With r²SCAN+rVV10, we obtain for the reaction SiMe3(NMe2) → SiMe3* + NMe2* (dissociative adsorption) on bare α-quartz SiO2(0001), closed by siloxane bridges (1.44 nm² cell) (remark: this method missed its lab check on barriers; may be largely strain) an activation energy with respect to the adsorbed reactant of 3.49 eV, an apparent barrier referenced to separated reactants of 2.99 eV, a reverse barrier of 0.08 eV and an overall energy barrier (largest rise from any state to a later one) of 3.49 eV.